First-principles data

Within transition-state theory on rev-vdW-DF2//r²SCAN+rVV10, the reaction Zr(NMe2)4 → C8H23N4Zr* + H* (by C-H scission; Zr(NMe2)4 = tetrakis(dimethylamido)zirconium) on clean copper (111) surface (surface cell area 0.88 nm², p = 10 Pa) (remark: this method missed its lab check on sticking probabilities; assumes that the H is carried off; crowded by its periodic images; with estimated vibrations) is found to have a log10 of the net rate per site in s⁻¹, ignoring competing reactions (150 °C) of 4.1, a log10 of the net rate per site in s⁻¹, ignoring competing reactions (250 °C) of 3.0, a log10 of the net rate per site in s⁻¹, ignoring competing reactions (350 °C) of 1.9 and a log10 of the net rate per site in s⁻¹, ignoring competing reactions (450 °C) of 1.1.

Interstitial B in C (Fd-3m) (neutral, 1 unpaired electron) was studied in DFT-PBEsol (remark: from a small supercell, whose images affect the defect strongly), where its distance from B to C (the nearest C) equals 1.57 Å, its stretching force constant between B and C (the nearest C) equals 17.6 eV/Å², its distance from B to C (the 2nd nearest C) equals 1.57 Å, its stretching force constant between B and C (the 2nd nearest C) equals 16.1 eV/Å², its distance from B to C (the 3rd nearest C) equals 1.59 Å and its stretching force constant between B and C (the 3rd nearest C) equals 14.1 eV/Å².

Within DFT (r2SCAN), InP (F-43m) (in shear on (001) along [100], other stresses relaxed) (remark: not checked against measurements; the crystal gives way abruptly) is found to have an engineering shear strain at the peak stress of 29.8 %.

A Ga atom (bonded to 4 O; 2.89 Å from the defect) at interstitial H (charge -1; as a hydroxyl; nearest metals Zn at 2.4 Å, Zn at 2.4 Å, Zn at 2.4 Å, Ga at 2.9 Å and Zn at 2.9 Å) in amorphous gallium zinc oxide with an atomic Ga:Zn ratio of 1:5 was studied in DFT (r2SCAN) (remark: not checked against measurements; a learned potential made the glass; metals trap two of the electrons, and in HSE06 such forms are almost never as stable as charge +1; without the cell's charged background, about 0.2 eV higher per unit of positive charge; with the core hole its sign may differ), where its initial-state Ga 1s binding-energy shift (relative to its element's mean in the defect-free film) equals 0.20 eV and its initial-state Ga 1s binding-energy shift (relative to the same atom without the defect) equals 0.20 eV.